First-principles data

With HSE06 ΔSCF on r2SCAN+rVV10 geometries, we obtain for a surface Zn atom (bonded to 4 O; 1.3 Å below the adsorbate-free surface's top heavy atom; one of 3 alike) beside intact adsorbed Si2H6 on hydroxylated (0001) slab of wurtzite ZnO (bridging OH: 5.6 nm⁻²) (adsorbate coverage of 0.92 per nm²) (remark: its lab check passed, but had no case like this; the slab has an unscreened polarization field; the slab's own field lowers the top's lines by roughly 0.2 eV against the substrate's; its calibration, in a metal, may not carry over; at best metastable, as a reacted form is lower; a bond of the surface opens) a core-level Zn 2p3/2 binding energy (from the vacuum level of the adsorbate-free surface, calibrated to one measured line) of 1024.74 eV.